Calculated properties

gas-phase dissociation SiH(NMe2)3 → Si(NMe2)3 + H by B2GP-PLYP-D3(BJ)//ωB97X-D3(BJ) (remark: not checked against measurements) -> bond dissociation energy at 0 K 3.92 eV
gas-phase dissociation TeHMe → TeMe + H by PBE0-D3(BJ)//ωB97X-D3(BJ) (remark: not checked against measurements) -> bond dissociation energy at 0 K 2.62 eV